Calculated properties

With r2SCAN meta-GGA, we obtain for PdNiF<sub>6</sub> (space group R-3) (+2.25% shear strain between [0001] and [11-20]) a net magnetization of 0.25 Bohr magnetons per atom. Experiment gives unstrained PdNiF6 (LiSbF6 type, R-3) a saturation moment per atom of 0.177 μB (4.2 K, magnetization vs 1/H). With DFT (PBEsol), we obtain for Co2GeS4 (space group I-42m) (on the lattice of Mn2GeS4) (remark: without LO-TO splitting) a maximum zone-center phonon frequency (no LO-TO splitting) of 339 cm-1.